Within transition-state theory on HSE06-D3(BJ)//r2SCAN+rVV10, the reaction Ru(tmm)(CO)3 → Ru(tmm)(CO)2* + CO (Ru(tmm)(CO)3 = tricarbonyl(trimethylenemethane)ruthenium) at a full inhibitor layer of 3-hexyne (bound by hexyne + H* → C6H11*; 2.7 per nm²), less one molecule per cell, on a-TiO2 (4.1 OH/nm²) (1.46 nm² surface unit cell, gas-phase pressure of 10 Pa) (remark: not checked against measurements; an unconfirmed saddle; one patch of a glass that a learned potential made; with estimated vibrations) is found to have a log10 of the rate constant of the reaction from the adsorbed state in s⁻¹ (250 °C) of -3.4.

Within PBE0-D3(BJ) on r2SCAN+rVV10 geometries, the reaction Hf-O + H2O → Hf-OH + H-O of one molecule with one Hf-O bond in HfAl2O5 glass (for one 2 Å Hf–O linkage taken as typical, its attacked Hf having 7 bonds to O and its outgoing O having 1 to Al and 2 to Hf, at 103° and 121° to the linkage) (remark: a learned potential made the glass; the attacked bond doesn't fully break) is found to have a theoretical gap of the cell at Γ (at the transition state) of 6.61 eV and a theoretical gap of the cell at Γ (in the product) of 6.52 eV.

The H–vacancy complex in Fe (space group #229) (ferromagnetic, H with 5 Fe neighbors) was studied in RPBE (remark: rough, from a coarse k-mesh), where its relaxation volume equals -0.5 Å³.

the gas-phase reaction RhCl(PF3)2 → Rh(PF3)2 + Cl was studied in a collision-limit estimate on PBE0-D3(BJ) (remark: not checked against measurements), where its log10 of an upper bound on the high-pressure rate constant in s⁻¹ (200 °C) equals -22.2, its log10 of an upper bound on the high-pressure rate constant in s⁻¹ (300 °C) equals -15.3 and its log10 of an upper bound on the high-pressure rate constant in s⁻¹ (400 °C) equals -10.4.

The reaction N-H* + SiMe3(OMe) → N-SiMe3* + MeOH (SiMe3(OMe) = methoxytrimethylsilane) on amorphous Si3N4 with 4.3 NH2 and 4.3 NH per nm² (1.16 nm² cell, gas at 10 Pa) was studied in transition-state theory on ωB97M-V//r2SCAN+rVV10 (remark: r2SCAN+rVV10 missed its lab check on sticking probabilities; a higher saddle may lie on the way; its edge-sharing tetrahedra may be unusually reactive; one patch of a glass that a learned potential made; the slab has a lower form), where its Arrhenius activation energy of the reaction from the adsorbed state (250 °C) equals 1.47 eV, its log10 of the rate constant of the reaction from the adsorbed state in s⁻¹ (250 °C) equals -3.8, its log10 of the reverse rate constant in s⁻¹ (250 °C) equals 2.6 and its log10 of the reaction probability per collision (250 °C) equals -14.6.

Within RPBE//r2SCAN+rVV10, the etch step (*O)Si(OH)3 + H2O(g) → *OH + Si(OH)4(g) (H2O breaking the last Si-O back bond; once the site has reacted with 1 H2O) on a-SiO2 with 4.1 OH/nm² (site with one Si atom initially bonded to four O atoms (1.61, 1.62, 1.63, 1.64 Å), 1.45 nm² surface cell) (remark: r2SCAN+rVV10 missed its lab check on barriers; a higher saddle may lie on the way; one patch of a glass that a learned potential made; one site of one small amorphous model; the surface is metastable, as it has a lower form) is found to have an activation barrier (from the adsorbed state) of 1.69 eV, a transition-state energy (relative to the separated reactants) of 1.34 eV, a reverse barrier (from the adsorbed products) of 1.71 eV and an overall barrier (largest rise from any state to a later one, desorption included) of 1.69 eV.

SiClF2(ads) → SiF2(ads) + Cl(ads) on Si-terminated tetragonal MoSi2(112) was studied in r2SCAN+rVV10//rev-vdW-DF2 (remark: the same calculation in rev-vdW-DF2 missed its lab check; the saddle has no imaginary mode on a rigid slab), where its activation barrier from the adsorbed reactant equals 0.26 eV.

gaseous YCl3(C2H4)⁺ (doublet, in loosely held pieces, cation of: trichloro(ethylene)yttrium) was studied in ωB97X-D3(BJ) (remark: DFT may falsely share the charge between the ion's pieces), where its Hirshfeld charge on the Y atom equals 0.96 e, its least positive Hirshfeld charge on one Cl atom equals -0.22 e, its most positive Hirshfeld charge on one Cl atom equals -0.04 e, its Hirshfeld spin population on the Y atom equals 0.02, its lowest Hirshfeld spin population on one Cl atom equals 0.00 and its highest Hirshfeld spin population on one Cl atom equals 0.27.

gaseous GaBr3(OMe2) was studied in PBE0-D3(BJ), where its Ga-Br distance (centre to ligand) equals 2.286 Å, its Ga-O distance (centre to ligand) equals 2.053 Å, its intrinsic atomic orbital charge on the central Ga equals 0.61 e and its Bader charge on the central Ga equals 1.52 e.

Within HSE06 at r2SCAN's lattice, a vacancy of Zn next to interstitial H in InGaZnO4 (space group P2/m) (Ga and Zn ordered in rows, charge -1, Cs symmetry, local vibrational mode: the highest of 3, mainly a stretch of O-H) is found to have a harmonic wavenumber of 3620 cm-1.

Within HSE06//r2SCAN+rVV10, a rearranged form of amorphous Al2O3 with OH, after adsorbing 3.6 HCl per nm² (1.11 nm² cell) (remark: a rebuilt layer, which a real surface needn't reach; one patch of a glass that a learned potential made) is found to have a highest occupied level of the slab's upper half (relative to vacuum) of -8.69 eV and a lowest unoccupied level of the slab's upper half (relative to vacuum) of -2.47 eV.

A Zn atom (neighbours O at 1.96, 1.98, 2.01 and 2.07 Å; nearest metal In at 2.89 Å; 4.21 Å from the defect) at an O vacancy (charge +1; the missing O was bonded to 3 Ga; nearest metals Ga at 1.8 Å, Ga at 1.9 Å, Ga at 2.1 Å, Zn at 2.7 Å and Ga at 3.6 Å) in amorphous In-Ga-Zn-O (In:Ga:Zn = 1:2:1) was studied in LAK on r2SCAN geometries (remark: a learned potential made the glass; this form is never the stable one in HSE06), where its net s spin on the atom (in its PAW sphere) equals 0.003 electrons, its net p spin on the atom (in its PAW sphere) equals 0.003 electrons and its net d spin on the atom (in its PAW sphere) equals 0.002 electrons.

Within scalar-relativistic r2SCAN, a neutral N atom interacting with a neutral Hf atom in vacuum (best candidate found for the electronic ground state) is found to have a highest occupied orbital energy (0.5 Å apart) of -3.73 eV, a highest occupied orbital energy (0.6 Å apart) of -3.82 eV, a highest occupied orbital energy (0.7 Å apart) of -3.16 eV, a highest occupied orbital energy (0.8 Å apart) of -2.57 eV, a highest occupied orbital energy (0.9 Å apart) of -2.65 eV and a highest occupied orbital energy (1 Å apart) of -3.48 eV.

gaseous MoCl5 in the saturated vapor over solid Mo2Cl10 (molecular crystal, space group P-1, Z = 1 in the primitive cell) was studied in r2SCAN-D4//rev-vdW-DF2 (remark: the same calculation in rev-vdW-DF2 missed its lab check on differences between like compounds; melting and decomposition are ignored; the crystal has an imaginary mode; the crystal's vibrations may need more k-points; the crystal's electronic state is unsure), where its mole fraction (at the temperature where the vapor pressure is 1 Torr) equals 1.

Within B2GP-PLYP-D3(BJ)//ωB97X-D3(BJ), the gas-phase dissociation AlH2Et → AlHEt + H (remark: not checked against measurements) is found to have a bond dissociation energy at 0 K of 3.51 eV.

Within HSE06, O interstitial in an O-enriched TiN(111)/a-HfO2/TiN(111) stack (+5.2 O/nm²) (interface #1, 1.3 Å from the electrode's outermost atomic layer, 8.6×10¹³/cm²) (remark: one site in one model; the defect moves or rebonds away from this site; run without spin) is found to have a number of Bader electrons that the electrode gains from the defect of -0.79 and a Bader charge of the O atom of -1.41 e.